First-principles data

[PBEsol] tetragonal PdAu₄Ag₅ [P4/mmm], neutral Pd on the Au site (site 2 of 2), 40-atom host supercell: density of states within about 0.4 eV of the Fermi level = 0.325 states/eV per atom
[rVV10] orthorhombic Zr₂MoGe₆ [C222], neutral Mo on the Zr site, 36-atom host supercell: density of states within about 0.4 eV of the Fermi level = 0.361 states/eV per atom
[r2SCAN] rhombohedral Mo₃Co₃Al₂ [R32], Zn atom occupying an Al lattice site, 1 in every 8 substituted: density of states within about 0.4 eV of the Fermi level = 0.846 states/eV per atom
[r2SCAN] AlGa3N2PSb [Imm2]: density of states within about 0.4 eV of the Fermi level = 0.132 states/eV per atom, energy of mixing from Ga4N2PSb and Al4N2PSb in the Amm2 structure = 5.260 meV/atom